First-principles data

r²SCAN gives Ni2Pd (Immm, No. 71) a net spin moment of 0.65 μB per atom.